Computed values

NaAlTe2 (C2/c) was studied in r2SCAN, where its formation energy equals -0.83 eV per atom. Within r2SCAN+U, Lu3GaO6 (Ia-3) is found to have a formation energy of -3.42 eV per atom. Se5 Si1 V2 (P1) was studied in r2SCAN+rVV10, where its formation energy equals -0.78 eV per atom. Ga1 O4 Sc2 (Pc) was studied in r2SCAN, where its formation energy equals -3.20 eV per atom. Within HSE06, Sr3RuO5 (C2/c) is found to have a formation energy of -2.29 eV per atom. Si1 Te3 (P2_1/c) was studied in r2SCAN+rVV10, where its formation energy equals -0.02 eV per atom. Cu2 O4 Ta1 (P-1) was studied in r2SCAN, where its formation energy equals -1.83 eV per atom. Ga1 Mn2 Ni1 (I4/mmm) was studied in r2SCAN, where its formation energy equals -0.23 eV per atom. O8 Sc1 Sr4 Ta1 (Cmmm) was studied in r2SCAN, where its formation energy equals -3.34 eV per atom. Within r2SCAN, C2 Er2 Lu1 (P3m1) is found to have a formation energy of -0.51 eV per atom. Within r2SCAN+rVV10, Mn2 Ti3 (I4/mmm) is found to have a formation energy of -0.09 eV per atom. Within r2SCAN, Ba6 Lu6 O42 Rb8 Sn1 Te7 (R-3) is found to have a formation energy of -2.36 eV per atom.